We ran r²SCAN on (100) cleavage with As replacing Si atoms at the fracture plane in silicon (Si) (Fd-3m, No. 227) (1.69 As per nm² or 1 per 4 primitive cells of the plane, neutral cell, cut between atomic planes 1.36 Å apart) and found that its rigid separation energy (at a rigid opening of 0.25 Å) is 0.248 J/m², its rigid separation energy (at a rigid opening of 0.45 Å) is 0.733 J/m², its rigid separation energy (at a rigid opening of 0.65 Å) is 1.353 J/m², its rigid separation energy (at a rigid opening of 0.9 Å) is 2.095 J/m², its rigid separation energy (at a rigid opening of 1.4 Å) is 3.137 J/m² and its rigid separation energy (at a rigid opening of 2.2 Å) is 3.893 J/m². When (111) cleavage with V replacing Cu atoms at the fracture plane in copper (Cu) (Fm-3m, No. 225) (4.52 V per nm² or 1 per 4 primitive cells of the plane, neutral cell, cut between atomic planes 2.06 Å apart) is calculated with r²SCAN, the rigid separation energy (at a rigid opening of 2.2 Å) is 2.987 J/m² and the rigid separation energy (rigidly separated, far apart) is 3.283 J/m².